Computed values

r²SCAN gives Zr$_{2}$Si$_{3}$Te (0 1 0) (Cmcm, orthorhombic) a workfunction of 4.86 eV.
r²SCAN predicts that Hf$_{4}$Tl$_{2}$GaN$_{2}$ (P-6m2, hexagonal) has an E$_{f}$ of -0.94 eV atom⁻¹.
GGA-PBEsol predicts that ZrIn$_{26}$ (0 0 1) (I4/mmm, tetragonal) has a workfunction of 3.99 eV.
r2SCAN+rVV10 predicts that Sc6Sb2N5 (P63/mmc) has a total magnetic moment per atom of 0.00 Bohr magnetons per atom.
r²SCAN predicts that the (11-1) surface of LuBiO4 (P2/c) (on: anion) has a H adsorption energy at an anion site of -2.34 eV.
r²SCAN predicts that MnFe$_{3}$As$_{4}$ (Pm, monoclinic) has a bulk elastic modulus of 75 GPa.
r²SCAN predicts that Ru$_{3}$GaGeAs (Amm2, orthorhombic) has a calculated density of 10.54 g/cm^3, a decomposition energy ΔE$_{d}$ (compound minus competing phases) of 88 meV/atom, an E$_{coh}$ per atom of 4.97 eV atom⁻¹ and a density of states at the Fermi level of 0.23 per eV per atom.
r²SCAN gives V$_{12}$O$_{29}$ (P1, triclinic) an E$_{f}$ of -2.47 eV atom⁻¹.
r2SCAN+rVV10 gives Tc$_{3}$Sb$_{3}$As$_{4}$ (3 2 1) (Im-3m, cubic) a surface energy of 1.11 J m-2.
r2SCAN+rVV10 gives LiScS$_{2}$ (R-3m, rhombohedral) a total magnetic moment per atom of 0.00 Bohr magnetons per atom.
r²SCAN gives Hf$_{6}$Rh$_{7}$Al$_{16}$ (Fm-3m, cubic) a calculated band gap of 0.00 eV.
r2SCAN+rVV10 gives CsIr$_{2}$B$_{2}$ (Fddd, orthorhombic) a volume per atom of 16.4 A^3/atom.
r2SCAN with independent particles and HSE06's gap, where absorption reaches 1 per μm gives Mg$_{11}$As$_{4}$Se$_{5}$ (I-4m2, tetragonal) (gap: HSE06, wavelength: 589, thickness: 500) an E(α = 1 μm⁻¹) of 2.46 eV.
r²SCAN gives Th$_{2}$MoO$_{5}$ (1 1 0) (I4/m, tetragonal) (remark: may be polar) a surface energy of 1.78 J m-2.
r2SCAN+U gives NiThO$_{3}$ (Pnma, orthorhombic) a maximum local magnetic moment of 1.65 μ_B, a spontaneous magnetization of 0.00 T and an energy of the lowest non-ferromagnetic order relative to the ferromagnetic state of -62 meV per magnetic atom.
r²SCAN gives Ti2Ni3Pd3 (P63/mmc) a shear modulus of elasticity of 96 GPa and a Young modulus of 249 GPa.
r²SCAN predicts that SrPdO$_{3}$ (Pbca, orthorhombic) has a shear modulus of elasticity of 43 GPa and a Young modulus of 110 GPa.
GGA-PBEsol gives CaRh$_{3}$Ga$_{2}$ (30-31) (P6/mmm, hexagonal) a surface energy of 1.63 J m-2.
r²SCAN gives Sr$_{5}$CaCu$_{12}$Si$_{6}$Se$_{24}$ (0 1 0) (C2, monoclinic) a surface energy of 0.23 J m-2.
HSE gives CsKLi4Se2S (C2/m) a volume per atom of 23.3 A^3/atom.
GGA-PBEsol predicts that polar Dion–Jacobson phase CsNdNb$_{2}$O$_{7}$ (1 0 0) (remark: 4f levels left out) has an IP of 4.39 eV.
r²SCAN gives Zn$_{4}$PS$_{2}$Br (Pmn2$_{1}$, orthorhombic) a volume per atom of 21.4 A^3/atom.
QSGW predicts that xenotime-type ScAsO$_{4}$ has a calculated band gap of 8.29 eV.
HSE gives Ti$_{2}$GeO$_{6}$ (I4$_{1}$/amd, tetragonal) a calculated lowest direct bandgap of 4.05 eV.